According to strained cells' levels (r²SCAN, without spin-orbit coupling), Pb2Bi2Te4Se (space group P-3m1, no. 164) has an electrons' deformation potential of 3.8 eV.